When Dy5Y3Pt2Al2 (space group F-43m) is calculated with DFT (r2SCAN), the formation energy is -0.71 eV/atom.